Computed values

Crystal, Symmetry, System, Functional, Remark, Result
SiCl₃F(ads) → SiCl₂F(ads) + Cl(ads) on Ni-terminated δ-Ni₂Si(100) (axes b < a < c), -, -, r2SCAN+rVV10//rev-vdW-DF2, not checked against measurements, "surface reaction energy ΔE, each adsorbate in its own cell -1.01 eV"
"NH* + * → H* + N* on Si-terminated tetragonal MoSi₂(112), with * a surface site", -, -, rev-vdW-DF2, not checked against measurements; the surface itself rearranges, "surface reaction energy ΔE, each adsorbate in its own cell -0.03 eV"
F adatoms on the mixed Ru–Si-terminated (110) surface of CsCl-type RuSi, -, 0.97 nm² cell, optB88-vdW//rev-vdW-DF2, not checked against measurements; the surface itself rearranges; at best metastable in rev-vdW-DF2, "E_f per adsorbate at 10.3 nm⁻² (average, referenced to F₂(g)) -3.47 eV"
second transition state in the aqueous cleavage of the Si-N bond of Si(NHSiH3)2(NH2)-NH2 (a cluster model of silicon nitride) by F⁻, -, "3 further explicit waters, etchant at 1 mol/L, associative path; at this point: H transfer", B3LYP-D4/C-PCM, -, length of the Si–N bond to the leaving group 1.884 Å; unsigned wavenumber of the imaginary mode 872 1/cm
amorphous InGaZnO_x (In/Ga/Zn molar ratio 5/1/6), -, "Zn atom (bonded to 4 O; 2.48 Å from the defect) at interstitial H (charge -1; as a hydroxyl; nearest metals Zn at 2.4 Å, Zn at 2.5 Å, In at 2.5 Å, Zn at 2.5 Å and In at 2.9 Å)", r²SCAN, "such values missed their lab check; a learned potential made the glass; metals trap two of the electrons, and in HSE06 such forms are almost never as stable as charge +1; includes a lasting rearrangement of the glass", C_Q(⁶⁷Zn) -16.7 MHz; quadrupolar asymmetry parameter ηQ 0.89
pristine Ru(0001), -, "reaction Ru(tmm)(CO)3 → Ru(tmm)(CO)3* (between the inhibitors; Ru(tmm)(CO)3 = tricarbonyl(trimethylenemethane)ruthenium) at a full inhibitor layer of acetylacetone (enol) (bound by Hacac → C5H7O2* + ½ H2; 2.5 per nm²), less one molecule per cell,, 1.57 nm² cell, gas at 10 Pa", transition-state theory on r2SCAN+rVV10, "not checked against measurements; from a constrained structure, not a true saddle; the top may be a constrained point on the way into the layer; with estimated vibrations", "log10(A / s⁻¹) for the reaction from the adsorbed state at 250 °C 12.8; log10 of the surface reaction rate constant relative to the adsorbed state, k in s⁻¹, T = 250 °C 12.6"
reaction Mo(CH2CHCH2)Cp(CO)* → Mo(CH2CHCH2)(CO)* + (Cp)* on Mo(110), -, -, harmonic transition-state theory on rev-vdW-DF2, this method missed its lab check on barriers; DFT didn't follow the whole path, "log₁₀ of the forward rate constant kf (s⁻¹) at 200 °C 3.0; log₁₀ of the forward rate constant kf (s⁻¹) at 300 °C 4.8; log₁₀ of the forward rate constant kf (s⁻¹) at 400 °C 6.1; log10 kb (s⁻¹ per site, unit coverages) at 300 °C 0.3"
Si₄O₅N₂ in non-crystalline form, -, "one H2O molecule, at one cell's lowest site, centred 2.82 Å from the nearest atom of the undisturbed glass, closest contact H to O 2.04 Å", r2SCAN+rVV10, "not checked against measurements; a learned potential made the glass; for the intact gas, which may also react with the glass", incorporation energy relative to the isolated gas species (negative if bound) -0.58 eV; vibrational zero-point contribution to the solution energy E_sol 0.09 eV
dissociation of adsorbed SiI₃ into adsorbed SiI₂ and I on Si/Ti-terminated C54 TiSi₂(131) (a < b < c setting), -, -, r2SCAN+rVV10//rev-vdW-DF2, not checked against measurements, "surface reaction energy ΔE, each adsorbate in its own cell -0.46 eV"
amorphous In-Ga oxide (In:Ga = 3:1), -, "O atom (bonded to 2 In and 1 Ga; to 1 In and 2 Ga without the defect; 2.77 Å from the defect) at an O vacancy holding one H (charge -1; as H on metal; the missing O was bonded to 3 In and 1 Ga; nearest metals In at 2.1 Å, Ga at 2.2 Å, In at 2.5 Å, In at 2.7 Å and In at 3.7 Å)", LAK on r2SCAN geometries, "such values missed their lab check; a learned potential made the glass; it may ionize in a larger cell; metals trap two of the electrons, and in HSE06 such forms are almost never as stable as charge +1", NQCC C_Q for ¹⁷O 3.05 MHz
wurtzite ZnO, "P6₃mc, #186", "Hᵢ center, charge +1, C3v symmetry, local vibrational mode: the 2nd highest of 3, a bend or wag of H across its bond to O, 2-fold degenerate", r²SCAN, -, KE(defect H)/KE(mode) 0.67; squared amplitude of the normalised mass-weighted eigenvector on one O atom at a distance of 0.97 Å from the defect H 0.13
W, "Im3̄m, #229", "free-standing (110) slab, 0.67 nm thick,, 3 atomic layers, with 7 H atoms/nm² adsorbed in an ordered layer on the top face, 300 K, current along [001]", RPBE on rescaled r2SCAN geometries, not checked against measurements, width-normalized ballistic conductance at ΔEF = -0.2 eV 10.8 G₀/nm; width-normalized ballistic conductance at ΔEF = -0.1 eV 9.48 G₀/nm; width-normalized ballistic conductance at ΔEF = +0.1 eV 9.45 G₀/nm; width-normalized ballistic conductance at ΔEF = +0.2 eV 10.3 G₀/nm
charge-compensated La/Ge co-doped polar orthorhombic Hf₀.₅Zr₀.₅O₂ (Pca2_1) with La on 6.25% and Ge on 3.12% of cation sites and vacancies on 1.56% of O sites, -, "stress-free, one quasi-random Zr15Hf14La2GeO63 cell, uniform polarization reversal with oxygen crossing the cation planes, through Pbcm", r²SCAN, not checked against measurements, polarization reversal barrier 149.1 meV per formula unit; total energy change on polarization reversal with the dopant configuration frozen 34.6 meV per formula unit; Psp (half the switching charge along c) 70.6 μC cm⁻²
gaseous Hf(OSi(OSiH3)2(cyclo[CHCHCHCHCH]))(CH3)2Cp, -, -, ωB97X-D3(BJ), -, dipole moment μ 1.77 D
β-Si3N4, P63/m, "Sn on Si's site, charge -2, atom: N with 2 Si at 1.62 Å, 1.8 Å from the defect", r2SCAN ΔSCF, such values missed their lab check, N 1s binding energy shift with respect to the corresponding site in the pristine bulk -3.52 eV; ΔEB(N 1s) relative to the perfect-crystal N site average -3.82 eV; initial-state contribution to the N 1s core-level shift relative to the same site in the perfect crystal -3.36 eV; final-state relaxation contribution to the N 1s BE shift from the perfect-lattice value at the same site -0.16 eV
Al₂Ti, "Cmmm, #65", "Tiᵢ center, with the a axis shorter than b", r2SCAN + transition-state theory with r2SCAN vibrations, this method missed its lab check on diffusion in compounds; a lower path may exist; uses lower magnetic states in which it wasn't relaxed, "lg D of the migrating defect in the [100] direction (a axis), D in cm² s⁻¹, 300 °C -12.5"
gaseous RhCp(NMe3), -, name: (cyclopentadienyl)(trimethylamine)rhodium, PBE0-D3(BJ)//ωB97X-D3(BJ), not checked against measurements, vertical ionization energy 5.75 eV; adiabatic IE 5.44 eV
Rh(CH₂CHCH₂)₂* dissociation into Rh(CH₂CHCH₂)* and CH₂CHCH₂* on Rh(111), -, -, r2SCAN+rVV10//rev-vdW-DF2, the same calculation in rev-vdW-DF2 missed its lab check; the slab's lower magnetic state isn't used, "forward barrier Ea,fwd, referenced to the adsorbed reactant 0.34 eV"
SnF₂Br₂⁺ → SnFBr₂⁺ + F (gas phase), -, -, ωB97M-V//ωB97X-D3(BJ), not checked against measurements, energy change on dissociation at 0 K 2.12 eV
bare RuAl(110), -, "surface Ru atom (bonded to 6 Al and 4 Ru, and to C of the adsorbate; 0.1 Å above the adsorbate-free surface's top heavy atom) beside reacted SiMe3(OMe) (split into C3H9OSi (on Al and Ru) and CH3 (on Al and Ru)), coverage 1.00 per nm²", r2SCAN ΔSCF on r2SCAN+rVV10 geometries, "its lab check passed, but had no case like this; other products may be lower", Ru 3d5/2 chemical shift referenced to the substrate's own Ru 3d5/2 line 0.12 eV; initial-state contribution to the Ru 3d5/2 core-level shift relative to the substrate peak 0.23 eV; final-state component of the Ru 3d5/2 CLS (referenced to the substrate line) -0.11 eV
SiHBr3 adsorbed on Si-terminated TiSi(210) (axes b < c < a), -, -, detailed balance with unit sticking on optB88-vdW//rev-vdW-DF2, "the same calculation in rev-vdW-DF2 missed its lab check on binding energies; some starts fell apart, so it may be short-lived", lg(k_des/s⁻¹) at T = 200 °C -1.3; lg(k_des/s⁻¹) at T = 300 °C 1.8; lg(k_des/s⁻¹) at T = 400 °C 4.0
Sn atom at an interstitial site inside a suspended 1T-SnSe₂ monolayer, -, -, rev-vdW-DF2, -, stable charge state at midgap Fermi level 1 e
C, "Fd3̄m, #227", "intrinsic-type stacking fault on the (111) plane, with 2×10²⁰ free holes per cm³", r²SCAN, not checked against measurements, planar fault energy 293 mJ/m²
gas-phase dissociation MoMeF2 → MoF2 + CH3, -, -, r2SCAN-D4//ωB97X-D3(BJ), not checked against measurements, bond dissociation energy at 0 K 2.51 eV